Sc2Si4O11 in P-1, No. 2, -1.6% [100] uniaxial strain
functional: GW (G₀W₀@HSE06)
calculated E_gap: 7.65 eV